{"compound": "AlB2P2N", "space_group": "P3m1", "method": "DFT (r2SCAN)", "volume [Å³ per atom]": 11.4}
{"compound": "ordered W0.5Mo0.5C", "space_group": "P-6m2", "method": "time-dependent r2SCAN", "position of the main maximum of −Im(1/ε) in TD-DFT [eV]": 27.9}
{"compound": "Se8S", "space_group": "C2", "method": "r2SCAN+rVV10", "mass density [g/cm³]": 4.60, "formation energy ΔE_cp relative to the most competing phases [meV atom⁻¹]": 15}
{"compound": "cubic BaZrO3", "space_group": "Pm-3m", "method": "DD-r2SCANH with spin-orbit coupling", "bandgap difference (lowest direct − fundamental, DD-r2SCANH) [eV]": 0.23}
{"compound": "AlMoF6", "space_group": "R-3", "system": "temperature: 300", "method": "r2SCAN+U+rVV10", "four-phonon contribution to the total scattering rate of heat-carrying phonons at 300 K (BTE, r2SCAN+U) [%]": 7.0, "thermal-conductivity-weighted median phonon mean free path Λ_50 at 300 K (Boltzmann transport, r2SCAN with Hubbard U) [nm]": 44.7}
{"compound": "Mg2SnO4", "space_group": "Pbam", "method": "hybrid DFT (HSE06)", "theoretical band gap [eV]": 4.70}
{"compound": "Tl2V3O7", "space_group": "C2/m", "method": "r2SCAN+U", "largest atomic magnetic moment [μB]": 0.71, "saturation magnetization [T]": 0.00, "lowest energy among non-FM spin configurations, referenced to FM [meV per magnetic atom]": -2}
{"compound": "KTaSb2O6", "space_group": "Pmm2", "method": "DFT (r2SCAN)", "volume [Å³ per atom]": 16.5}